Computed values

With PBEsol, we obtain for SiGe [P3m1] (remark: doubtful: the gap is so narrow that the bands may be inverted) a harmonic average of the effective mass of holes over crystal directions of 0.139 m_e.